SCAN+rVV10 gives Ba2LiAuO4 (P4/mmm) (remark: doubtful: it includes the strain energy of another functional's geometry) an energy of formation of -2.1 eV/atom.

PBEsol predicts that BaSr2Al3Sn3H3 (R3) has an energy of formation of -0.5 eV/atom.

HSE06 gives Hf4Sn2Bi5Sb (Fmm2) an energy of formation of -0.2 eV/atom.

WC gives ordered Mg0.5Cd0.5S0.5Se0.5 (Pmm2) (remark: doubtful: it includes the strain energy of another functional's geometry) an energy of formation of -1.0 eV/atom.

MS2 gives K3Tl2InI6 (Cm) (remark: doubtful: it includes the strain energy of another functional's geometry) an energy of formation of -1.1 eV/atom.

PET-OMat-S (machine-learned potential) gives HfPtNiCu (F-43m) an energy of formation of -0.5 eV/atom.

r2SCAN gives ZrPt8 (I4/mmm) an energy of formation of -0.5 eV/atom.

r2SCAN gives Fr2TlIn3Cl6 (Amm2) an energy of formation of -1.4 eV/atom.

SCAN+rVV10 predicts that Mg2PtAg (P4/mmm) has an energy of formation of -0.6 eV/atom.

SOGGA predicts that Li2LaBiS4 (P2/m) (remark: doubtful: it includes the strain energy of another functional's geometry) has an energy of formation of -1.3 eV/atom.

PBEsol gives AuAl4Si (P4/mmm) an energy of formation of -0.2 eV/atom.

HSE06 predicts that Rh2Cu3Al3 (P-62m) (remark: doubtful: it includes the strain energy of another functional's geometry) has an energy of formation of -0.6 eV/atom.

PBEsol gives Ca4H6BrCl (C2/m) (remark: doubtful: it relaxed to a cell whose proportions differ from the given one's by over 8%) an energy of formation of -1.1 eV/atom.

PET-OMat-S (machine-learned potential) gives LuNbSi (P4/nmm) an energy of formation of -0.6 eV/atom.

r2SCAN predicts that Au3TaSe4 (P-43m) has an energy of formation of -0.4 eV/atom.

HSE06 predicts that Hf2NbN (Cmmm) has an energy of formation of -0.8 eV/atom.